Crystal  Space group  Theory  Heat of formation [eV/atom]
V2HfMoSe8  Cmmm  PBE  -0.6
BaCuRuAs2  I-4m2  r2SCAN  -0.6